Computed values

With optB88-vdW, we obtain for GaNbO4 (F-43m) a VRH Poisson's ratio of 0.424, a longitudinal acoustic velocity (polycrystalline average) of 6.537 km/s, a transverse wave speed cT in a polycrystalline solid of 2.378 km/s and a θD from elastic constants of 272.1 K.
With PBEsol, we obtain for CsKS (F-43m) a VRH Poisson's ratio of 0.356, a longitudinal acoustic velocity (polycrystalline average) of 2.916 km/s, a transverse wave speed cT in a polycrystalline solid of 1.380 km/s and a θD from elastic constants of 137.0 K.
With HSE06, we obtain for Ti3GaC (Pm-3m, No. 221) a VRH Poisson's ratio of 0.232, a longitudinal acoustic velocity (polycrystalline average) of 7.799 km/s, a transverse wave speed cT in a polycrystalline solid of 4.606 km/s and a θD from elastic constants of 629.3 K.
Calculations on Mo3Pb (Pm-3n) with PBEsol yield a VRH Poisson's ratio of 0.319, a longitudinal acoustic velocity (polycrystalline average) of 5.303 km/s, a transverse wave speed cT in a polycrystalline solid of 2.732 km/s and a θD from elastic constants of 355.8 K.